1. amorphous InGaZnO<sub>4</sub> with a low mass density of 5.24 g cm⁻³, O atom (neighbours Ga at 1.85 Å (which has 4 O), Ga at 1.85 Å (3 O), In at 2.25 Å (6 O), In at 2.47 Å (6 O); 2.79 Å from the defect) at an O vacancy holding two H (charge 0; as two H on metals; the missing O was bonded to 2 Ga and 1 Zn; nearest metals Ga at 1.9 Å, Zn at 2.1 Å, Ga at 2.2 Å, In at 3.4 Å and Ga at 3.7 Å): r²SCAN (remark: such values missed their lab check; a learned potential made the glass) quadrupole coupling C_Q of ¹⁷O -1.79 MHz, field-gradient asymmetry η 0.40